* PaCl₄ in I4₁/amd: r2SCAN+rVV10 magnetic moment 0.00 Bohr magnetons per atom